formula  space group  system  theory  remark  ballistic conductance per unit width [G₀/nm]  ballistic Landauer conductance per cross-sectional area G/A [×10¹⁵ S/m²]  (G_bal/A)/(G_bal/A)_bulk  conductivity ratio σ/σ_bulk assuming equal, constant relaxation times  ratio of majority-spin to total ballistic conductance [%]
Ni  Fm-3m  free-standing 1 nm thick (111) film, 5 atomic layers, 300 K, current along [10-1]  RPBE on rescaled PBEsol geometries  not checked against measurements  20.7  1.56  0.896  0.881  33